DFT results

Within PET-MAD-S 1.6 (machine-learned potential), AgCu2In [Ama2] is found to have a formation enthalpy of 0.04 eV atom⁻¹.

Within PBEsol, BaCaMg [I4mm] is found to have a bulk modulus K of 17 GPa.

Within mTASK, Sc2GeMoO8 [I-4] is found to have a m$_{e}$* of 2.39 m_e.

Within r²SCAN, ordered Cd$_{0.5}$Hg$_{0.5}$Se [Cm, No. 8] is found to have an average nearest-neighbor distance around Cd (CN = 4) of 2.656 Å.